First-principles data

Compound  Space group  System  Theory  Remark  Result
hexagonal titanium diboride  P6/mmm, #191  W replacing Ti (W_Ti), rich limits from the elemental reference phases or the onset of spontaneous vacancy formation, neglecting secondary compound phases  r²SCAN  not checked against measurements; may not be converged with the cell's size  defect formation energy of dissolved W, Ti-rich chemical potentials, bulk W reference 2.27 eV; defect formation energy of dissolved W, B-rich chemical potentials, bulk W reference -1.10 eV
aqueous cleavage of the B-N bond of B(OH)2-NHBH2 (a cluster model of boron nitride) by F⁻  -  associative attack at 1 molar etchant, with 3 more water molecules included explicitly  r2SCAN-D4/SMD//B3LYP-D4  this method missed its lab check; the change with temperature is unreliable  log₁₀(k_TST/s⁻¹) per bond (80 °C, [etchant] = 1 M) -3.9
m-hafnia  -  Al–H defect pair (Al_Hf–H_i), charge -2, atom: O with 1 Al at 1.94 Å and 2 Hf at 2.01 to 2.06 Å, 1.9 Å from the defect  PBEsol ΔSCF on r2SCAN geometries  such values missed their lab check  O 1s core-level shift relative to the same site in the perfect crystal -0.63 eV; O 1s core-level binding energy shift relative to the average over O sites in the perfect crystal -0.87 eV
bare TiN(100) slab  -  reaction Ru(C6H6)(chd) → Ru(chd)* + C6H6* (Ru(C6H6)(chd) = (benzene)(1,3-cyclohexadiene)ruthenium) at a full inhibitor layer of acetic acid (bound by AcOH → C2H3O2* + ½ H2; 5.6 per nm²), less one molecule per cell,, cell footprint 1.78 nm², gas pressure set to 10 Pa  transition-state theory on optB88-vdW//r2SCAN+rVV10  not checked against measurements; from a constrained structure, not a true saddle; its electronic state is in doubt; with estimated vibrations  Arrhenius E_a of the reaction from the adsorbed state at 250 °C 0.71 eV; base-10 logarithm of the unimolecular rate constant from the adsorbed state in s⁻¹ at 250 °C 6.2; log10 of the rate constant of the reverse reaction in s⁻¹ at 250 °C 6.3; log10 of the forward rate per site in s⁻¹ at 250 °C, ignoring the reverse reaction 3.2
amorphous In-Ga-Zn oxide (In:Ga:Zn = 2:1:2)  -  Zn atom (bonded to 4 O at 1.87 to 2.13 Å), defect-free, quenched sample 2  LAK on r2SCAN geometries  such values missed their lab check; a learned potential made the glass  C_Q(⁶⁷Zn) -30.4 MHz
Re(0001) bearing 3.8 terrace Br per nm²  -  etch step *ReBr2 + *Br → ReBr3(g) (the Re is an adatom, and takes Br from the terrace), simulation cell with a 1.05 nm² cross-section parallel to the surface  r2SCAN+rVV10  not checked against measurements  reaction energy to the adsorbed product in its lowest form found 0.70 eV
Br + Y system (two neutral atoms in free space)  -  lowest electronic state found, relative to the separated-atom limit  scalar-relativistic PBE0  not checked against measurements  potential energy of interaction with the atoms 2.2 Å apart -3.657 eV
cubic PtAl  P213, #198  self-supporting film (orientation (100), thickness 2.19 nm), 18 atomic layers, both surfaces Al/Pt-terminated and cleaved 0.92 Å above the next Al/Pt layer  PBEsol on rescaled r2SCAN geometries  not checked against measurements  excess energy with respect to bulk at 0 K 0.135 eV per atom; excess energy per unit nominal surface area at 0 K 1.65 J/m^2
clean Ru(0001) surface  -  reaction [C5H9O2]* + HfCp(NMe2)3 → NMe2* + [C5H9O2]Hf(C5H5)(NMe2)2* (HfCp(NMe2)3 = (cyclopentadienyl)tris(dimethylamido)hafnium) at a full inhibitor layer of pivalic acid (bound by tBuCOOH → C5H9O2* + ½ H2; 3.8 per nm²), less one molecule per cell,, cell footprint 1.57 nm², gas pressure set to 10 Pa  transition-state theory on rev-vdW-DF2//r2SCAN+rVV10  not checked against measurements; from a constrained structure, not a true saddle; with estimated vibrations  base-10 logarithm of the unimolecular rate constant from the adsorbed state in s⁻¹ at 250 °C -16.8
4H-silicon carbide  -  H–N defect pair (H_i–N_i), 4H polytype, charge +1, spin 1/2, about Cs symmetry, nucleus: N with 1 C at 1.35 Å and 2 Si at 1.75 to 1.77 Å, part of the defect and with the most spin  PBEsol on HSE06 geometries  -  isotropic ¹⁴N hfcc 8.94 MHz; axial part b of the ¹⁴N hyperfine interaction (A∥ = a_iso + 2b) 19.1 MHz; C_Q(¹⁴N) -0.88 MHz; spin-up minus spin-down electron count in the atom's Voronoi cell 0.364 electrons
polar orthorhombic (Pca21) ZrO2 with La on 3.12% of the cation sites and Nb on 3.12% of the cation sites  -  stress-free, one quasi-random Zr30LaNbO64 cell, uniform polarization reversal with oxygen crossing the cation planes, through Pbcm  r2SCAN+rVV10  -  mean anion displacement relative to the cations 0.705 Å; effective charge of an anion over its travel -2.02 e
cation-deficient wurtzite AlN with 2.08% of cation sites vacant to compensate Si on 6.25% of cation sites  -  (0001) epitaxial film, +1% biaxial strain, alloy modeled by one Al44Si3N48 SQS  r²SCAN  not checked against measurements  lattice parameter a 3.129 Å; lattice constant c 4.945 Å
a free-standing (100) film of 6 cation layers cut from polar orthorhombic (Pca21) Hf0.5Zr0.5O2  -  polar axis c, Hf and Zr in alternate planes, with 1 × (O replaced by 2 Cl) on each face per 26 Å² cell  r2SCAN+rVV10  not checked against measurements  ECoN in cation layer 1 (numbered from the positive face of the polarization) 5.4; ECoN in cation layer 2 (numbered from the positive face of the polarization) 6.9; ECoN in cation layer 3 (numbered from the positive face of the polarization) 6.8; ECoN in cation layer 4 (numbered from the positive face of the polarization) 6.8; ECoN in cation layer 5 (numbered from the positive face of the polarization) 6.9; ECoN in cation layer 6 (numbered from the positive face of the polarization) 5.3
VSi2  P6222  (10-11) surface, outer planes as cut: V/VSi/Si/Si2 at depths of 0.0/0.6/1.1/1.7 Å  rev-vdW-DF2  not checked against measurements  surface formation energy (at mid-range chemical potentials) 3.02 J/m^2; surface formation energy (Si-poor limit) 2.95 J/m^2; surface formation energy (Si-rich limit) 3.09 J/m^2
N on O's site in amorphous In-Ga-Zn oxide (In:Ga:Zn = 2:3:1)  -  at an O site originally bonded to Ga at 1.86 Å, Zn at 2.05 Å, In at 2.10 Å, In at 2.30 Å  DD-PBE0  a learned potential made the glass; not checked against measurements, and a related check on crystals missed; a single hole may be bound too weakly; one site in one model  (+/0) thermodynamic transition level below the conduction band edge 0.68 eV; (0/-) thermodynamic transition level below the conduction band edge 1.75 eV; (+/0) thermodynamic transition level above the valence band edge 2.86 eV; (0/-) thermodynamic transition level above the valence band edge 1.79 eV
hexagonal lanthana  -  N–vacancy defect pair (N_O–V_La), charge +1, spin 1/2, on the O site with 4 La at a mean 2.39 Å, about C1 symmetry, nucleus: N with 2 O at 1.36 to 1.37 Å and 3 La at 2.96 to 3.26 Å, part of the defect and with the most spin  HSE  -  ¹⁴N principal hyperfine coupling constant (smallest in magnitude) 0.31 MHz; ¹⁴N HFC principal value A_ii (second largest in magnitude) 2.27 MHz; ¹⁴N HFC tensor principal value of greatest magnitude 121 MHz; core-polarization contribution to the ¹⁴N isotropic hyperfine coupling constant -39.0 MHz
aqueous cleavage of the Ge-Si bond of Ge(OSiH3)3-SiH3 (a cluster model of SiGe under its native oxide) by water  -  neat H₂O, direct path not via an adduct, 3 added explicit H₂O  ωB97M-V/C-PCM//B3LYP-D4  this method missed its lab check  ΔG of the reactant complex vs. separated reactants (25 °C) 30.1 kJ/mol; free-energy barrier from the separated reactants for Ge–O bond formation and Ge–Si bond cleavage with hydrogen transfer at 25 °C 192.7 kJ/mol; ΔG of the product complex vs. separated reactants (25 °C) 16.3 kJ/mol
free-standing (001) slab of polar orthorhombic (Pca21) HfO2 with 6 cation layers  -  c-axis polarization, 1×2 cell (52 Å²) containing 1 O vacancy and 2 Lu in place of Hf, the dopants in the outermost cation plane on the P+ side, with 2 OH⁻ adsorbed on P+ and 2 H⁺ on P−  r2SCAN+rVV10  not checked against measurements; includes a lasting rearrangement of the host  ⟨ECoN⟩ of Lu 5.15; average Lu bond length 2.178 Å; average net Bader charge per Lu atom 2.12 e; minimum Lu–Lu separation 3.39 Å; minimum Lu–oxygen vacancy separation 2.49 Å; average change in bond vectors far from the dopants 0.01 Å
C on S's site beside a vacancy of S in the same plane in free-standing monolayer 2H-WS2  -  -  HSE  not checked against measurements  binding energy of the complex (neutral pair from neutral constituents, energy cost of separating the pair) -0.06 eV
orthorhombic yttrium tritelluride  Cmcm, #63  after r2SCAN structural relaxation, unit cell with a < c < b  HSE  without dispersion, so weakly bound layers or chains may lie too far apart  ballistic-limit conductance per cross-sectional area, current crossing the (111) plane 0.408 ×10¹⁵ S/m²
cleavage by aqueous H3PO4 of the Ta–N bond in a TaO(OH)2-NHTaO(OH)2 cluster modeling the oxidized surface of tantalum nitride  -  explicit solvation by 3 further H2O, 1 mol dm⁻³ etchant, mechanism in which the metal first coordinates the new ligand  PBE0-D3(BJ)/SMD//B3LYP-D4  this method missed its lab check; the metal has fewer neighbors than in many solids, so may react far more easily than its film; the metal may hold too few waters; ωB97M-V's barriers on metals are below measured ones; forms with a further bridge, which can be much lower, were left out  largest free energy barrier at 25 °C measured from the reactants or any preceding on- or off-pathway minimum 60.6 kJ/mol; log₁₀(k_TST/s⁻¹) per bond (25 °C, [etchant] = 1 M) 2.2
pyridine adsorbed on bare InP(110)  -  adsorbed as the whole molecule, 0.68 per square nanometre  r2SCAN+rVV10  this method missed its lab check  adsorption energy (negative if bound) -1.30 eV
amorphous indium zinc oxide with an atomic In:Zn ratio of 1:3  -  Zn atom (bonded to 4 O; 2.36 Å from the defect) at interstitial H (charge +1; as a hydroxyl; nearest metals Zn at 2.4 Å, Zn at 2.5 Å, Zn at 2.5 Å, Zn at 2.5 Å and In at 2.6 Å)  r²SCAN  not checked against measurements; a learned potential made the glass; without the cell's charged background, about 0.2 eV higher per unit of positive charge; with the core hole its sign may differ  ΔE_B(Zn 1s, initial state) with respect to the pristine-film Zn average 0.55 eV; defect-induced initial-state shift in the Zn 1s binding energy of the same atom 0.09 eV
amorphous InGaZnO4 (cooled at 3 K/ps)  -  O atom (bonded to 1 In, 1 Ga and 1 Zn; to 2 In, 1 Ga and 1 Zn without the defect; 3.99 Å from the defect) at interstitial H (charge -1; as a hydroxyl; nearest metals Zn at 2.3 Å, Zn at 2.5 Å, In at 2.6 Å, In at 2.6 Å and Ga at 3.0 Å)  LAK on r2SCAN geometries  such values missed their lab check; a learned potential made the glass; it may ionize in a larger cell; metals trap two of the electrons, and in HSE06 such forms are almost never as stable as charge +1  electric quadrupole coupling constant C_Q of the O-17 nucleus 5.21 MHz